PBEsol predicts that MnCdSe$_{2}$ (C2/m) ((010) in-plane biaxial strain of -1%) has a cell length a of 14.22 Å, a cell length b of 3.910 Å, a c of 6.696 Å, a D$_{calc}$ of 6.571 g/cm^3, a nearest-neighbor distance averaged over all atoms of 2.695 Å and a shortest center-to-vertex distance in the Se coordination polyhedron of 2.658 Å.

SevenNet-l3i5 (machine-learned potential) predicts that NbMoN$_{2}$ (P$\bar{6}$m2) has an isotropic shear modulus μ (Hill approximation) of 84.11 GPa, a Young's modulus (Voigt–Reuss–Hill average) of 232.0 GPa, a stiffness matrix element C11 of 392.0 GPa, a stiffness matrix element C12 of 281.1 GPa, a stiffness matrix element C13 of 242.6 GPa and a stiffness matrix element C33 of 605.2 GPa.